sapphire (alumina), complex formed by the Cu interstitial and Al-site Zn (Cu_i–Zn_Al), charge +1, spin 1/2, about C1 symmetry, nucleus: Cu with 6 O at 1.95 to 2.09 Å, 1 Zn at 2.18 Å and 1 Al at 2.28 Å, part of the defect and with the most spin
functional: DFT-HSE06
remark: not checked against measurements
quadrupole coupling eQVzz/h of ⁶³Cu: 127 MHz
field-gradient asymmetry η: 0.22

low quartz (silica), complex formed by the Cu interstitial and Si-site Ge (Cu_i–Ge_Si), charge +2, spin 1/2, about C1 symmetry, nucleus: Cu with 4 O at 1.88 to 2.24 Å, part of the defect and with the most spin
functional: DD-PBE0 on HSE06 geometries
remark: not checked against measurements
quadrupole coupling eQVzz/h of ⁶³Cu: -91.3 MHz